DFT results

Zn₂AlO₂N (space group Cmc2₁, orthorhombic) | derived from a search for surface states (r2SCAN) | surface-to-bulk band gap ratio (semilocal DFT) 95 %